At the r²SCAN+U level, CoCr₂Ti₃(PO₄)₆ (P1, triclinic) shows an electron mass (at 20° from [1−11]) of 14 m_e and an electron mass (at 26° from [011]) of 42 m_e.

According to r2SCAN, Li₆AlSb₃ (lithium aluminum antimonide) (P2₁/m, monoclinic) has a mean Bader charge (Li) of 0.88 e, a mean Bader charge (Al) of 1.55 e and a mean Bader charge (Sb) of -2.27 e.

According to r2SCAN, the Nb-W-Mo compound Nb₃W₄Mo₄ (C2/m, monoclinic) has a colour CIELAB (L*) of 80, a colour CIELAB (a*) of 2, a colour CIELAB (b*) of -1 and a colour CIELAB (C*) of 2.

According to r²SCAN+rVV10, NiAs-type ScTe (P63/mmc) has a unscreened plasma energy of free electrons of 3.19 eV, a least unscreened plasma energy over polarisations of 2.76 eV, a lowest plasmon of 7.66 eV, a sunlight absorbed by an opaque piece of 58 %, a daylight through a 10 nm film of 63 % and a width of hyperbolic range of 0.00 eV.

At the r2SCAN level, the Ba-Al compound BaAl₂ (P6/mmm, hexagonal) shows a unscreened plasma energy of free electrons of 2.77 eV, a least unscreened plasma energy over polarisations of 1.58 eV, a lowest plasmon of 1.82 eV, a width of clear window above plasmon of 0.00 eV, a sunlight absorbed by an opaque piece of 53 % and a daylight through a 10 nm film of 41 %.

At the r2SCAN level, the Y-Mg-Cu-Zn compound Y₃Mg₃CuZn₂ (P-62m, hexagonal) shows a quadrupole coupling size (Zn) of 2.43 MHz and a highest NQR line (Zn) of 0.730 MHz.

At the r²SCAN+rVV10 level, RbAgSe₄ (rubidium silver selenide) (P2₁2₁2₁, orthorhombic) shows an energy above hull of 0.0 meV/atom, a cohesive energy of 2.92 eV/atom and a density of 4.99 g/cm³.

At the r2SCAN level, the Li-Pd compound Li₁₅Pd₄ (I-43d, cubic) shows a volume of 15.7 Å³/atom.